{"compound": "InGaSe₂Te", "space_group": "R3m", "method": "r2SCAN+D3(BJ)", "Fermi-level density of states [states/eV per atom]": 0.262}
{"compound": "Mn₄Bi₃As", "space_group": "P6̄m2", "system": "on the lattice of Mn4Sb3As", "method": "LDA", "Fermi-level density of states [states/eV per atom]": 0.539, "spin polarization near E_F [%]": -17.44, "highest spin moment of any atom [Bohr magnetons]": 3.603}
{"compound": "cubic perovskite KBiO₃", "space_group": "Pm3̄m", "system": "at 2 GPa", "method": "LDA", "Fermi-level density of states [states/eV per atom]": 0.455}
{"compound": "O3-NaFeO₂", "method": "optB86b-vdW", "remark": "not the ground state", "Fermi-level density of states [states/eV per atom]": 0.809, "average Fermi velocity [10⁵ m/s]": 1.185, "spin polarization near E_F [%]": 9.31, "highest spin moment of any atom [Bohr magnetons]": 3.850, "observed": "NaFeO2 (β, Pna21): ordered moment = 4.2 μB (for Fe, 290 K)"}
{"compound": "NiAs-type AlP", "method": "r2SCAN", "Fermi-level density of states [states/eV per atom]": 0.119, "relative energy vs. the wurtzite polymorph [meV per atom]": 304.5}
{"compound": "CoNi₃Al₄", "space_group": "R3", "method": "AM05", "Fermi-level density of states [states/eV per atom]": 0.680}
{"compound": "K₂WCl₆", "space_group": "Fm3̄m", "system": "at 1 GPa", "method": "PBE+D3(BJ)-ATM", "Fermi-level density of states [states/eV per atom]": 1.233}
{"compound": "LiAg₃", "space_group": "P6₃/mmc", "system": "+2% biaxial strain in the (0001) plane", "method": "LDA (VWN)", "Fermi-level density of states [states/eV per atom]": 0.311}